## CaB₂C₆ [Fmm2]
r²SCAN results
maximum Pockels coefficient r_max: 13.9 pm/V
max. electro-optic FOM (n³r): 661 pm/V
highest n³r normalized by the relative permittivity in the field direction: 41.1 pm/V